Calculated properties

## β-Si3N4(0001) with NH2 and NH coverages of 6.0 and 6.0 nm⁻², band of the C-C stretch of CH bonded to two C (mixed with the bend of CH bonded to two C; the 2nd highest in wavenumber of 3 such; one mode per cell) at the reacting site after the step N-H* + SiPh(OMe)3 → N-SiPh(OMe)2* + MeOH, 1.5 nm² cell
GGA-PBEsol results
remark: not checked against measurements; the product may have lower forms
infrared intensity (per cell, field normal to the surface): 0.8 km/mol